DFT results

DFT-PBEsol predicts that Ti on Si's site in TaSi2 (P6222) (remark: not checked against measurements) has a relative formation energy of Ti (most stable site = 0) under extreme Ta-rich conditions, at which a native defect forms at no energy cost of 0.00 eV, a relative formation energy of Ti (most stable site = 0) under extreme Si-rich conditions, at which a native defect forms at no energy cost of 5.55 eV and a defect formation energy relative to the lowest-energy Ti site, with chemical potentials halfway between their extremes of 2.44 eV. r2SCAN+rVV10//rev-vdW-DF2 gives the surface reaction AlCl(ads) + H(ads) → Al(ads) + HCl(ads) on Cu(111) (remark: the same calculation in rev-vdW-DF2 missed its lab check; only an estimate, as no saddle converged; the top lies below the separated reactants or products) an activation barrier from reactants adsorbed at infinite separation of 2.27 eV.